Calculations on the Au_Zn defect in wurtzite zinc monoxide (1E20 defects/cm3 of charge -1, Au relaxes away from the ideal site, no phonon scattering by carriers, direction-averaged) with r2SCAN + T-matrix and Boltzmann transport (remark: this method missed its lab check on dopants that give free carriers; the defect's scattering is probably a little low) yield a drop in κ_lat at T = 300 K of 52 % and a thermal resistivity increment ΔW (300 K) of 22 m K/kW.

With transition-state theory on rev-vdW-DF2//r2SCAN+rVV10, we obtain for the reaction N-H* + PH3 → N-PH2* + H2 on amorphous Si3N4 with 4.3 NH2 and 4.3 NH per nm² (1.16 nm² cell, gas at 10 Pa) (remark: this method missed its lab check on sticking probabilities; its edge-sharing tetrahedra may be unusually reactive; one patch of a glass that a learned potential made; the slab has a lower form) a log10 of the rate constant from the adsorbed state in s⁻¹ at 250 °C of -10.1.

With r2SCAN with a full core hole, we obtain for an O atom (neighbours In at 2.03 Å (which has 6 O), In at 2.06 Å (5 O), In at 2.11 Å (6 O)) in amorphous In2O3 (defect-free, quenched sample 3, 1 eV broadening, energy scale calibrated to ZnO's measured peak) (remark: not checked against measurements; a learned potential made the glass) an O K-edge absorption cross section at the 1st of 2 peaks of 0.79 Mb and a peak absorption cross section at the oxygen K edge (2nd peak out of 2) of 0.76 Mb.

With PBE0-D3(BJ) on r2SCAN+rVV10 geometries, we obtain for one H2O molecule in hydrogenated amorphous silicon, with 10% H (modelled as H12Si108) (at one cell's lowest site, centred 2.54 Å from the nearest atom of the undisturbed glass, closest contact H to H 1.83 Å) (remark: not checked against measurements; a learned potential made the glass; for the intact gas, which may also react with the glass) a binding energy of the dissolved species in the host (free gas as zero, negative if bound) of -0.62 eV.

With DD-RSH-CAM, we obtain for the Hf_Si defect in sinoite (disilicon dinitride oxide) a nearest-neighbour distance d_NN of Hf (neighbour: O), charge -3 of 2.06 Å and an off-centre displacement of the Hf atom at charge -3 of 0.53 Å.

With DFT (LDA), we obtain for AlN (wurtzite), In content 16.7% of cation sites ((0001) film, -1% biaxial strain, one Al₄₀In₈N₄₈ SQS) (remark: not checked against measurements) a static relative permittivity ε_r normal to c at constant strain of 8.54 and a c-axis static dielectric constant, strain-clamped of 9.91.

With harmonic transition-state theory on rev-vdW-DF2, we obtain for the reaction MoO* → Mo* + O* on Mo/Si-terminated tetragonal MoSi2(110) (remark: this method missed its lab check on barriers; only an estimate, as no saddle converged) a log10 of the forward rate constant in s⁻¹ at 200 °C of 4.9, a log10 of the forward rate constant in s⁻¹ at 300 °C of 6.2, a log10 of the forward rate constant in s⁻¹ at 400 °C of 7.2 and a log10 of the reverse rate coefficient in s⁻¹ per surface site at 300 °C, for unit coverages of the reacting species of 7.9.

With DFT-HSE06, we obtain for the Al_N defect in wurtzite aluminium nitride (P6₃mc, No. 186) (charge +1, spin 3/2, about C3v symmetry, nucleus: N with 4 Al at 1.85 to 1.90 Å, 3.46 Å from the atom with the most spin, mean of 3 alike) a PAW-sphere p spin population of the atom of 0.023 electrons.

Calculations on the gas-phase dissociative ionization e⁻ + WO2Me → W(O)Me + O⁺ + 2 e⁻ with CCSD(T)//ωB97X-D3(BJ) (remark: not checked against measurements; a large triples correction) yield a thermodynamic threshold (T = 0 K) of 20.96 eV.

With rev-vdW-DF2, we obtain for the band of the scissor of SiH2 bonded to I and O (one mode per cell) at the reacting site after the step O-H* + SiH2I2 → O-SiH2I* + HI on a-SiO₂ with 4.1 surface OH sites per nm² (cell area 1.5 nm²) (remark: such values missed their lab check in r2SCAN+rVV10; one small patch, and a learned potential made the glass; the product may have lower forms) an ω_harm of 923 cm-1.

Calculations on the gas-phase dissociative electron attachment e⁻ + SiF2(NCO) → SiF2⁻ + NCO with ωB97M-V//ωB97X-D3(BJ) (remark: not checked against measurements) yield a thermodynamic threshold (T = 0 K) of 2.56 eV.

Calculations on gaseous BeH2 (name: beryllium dihydride) with ωB97M-V//ωB97X-D3(BJ) yield a H 1s character of the vertically ionized orbital of 93 %, a fraction of the vertically ionized orbital outside the occupied free-atom shells of 7 % and a root-mean-square radius of the orbital emptied on vertical ionisation of 1.5 Å.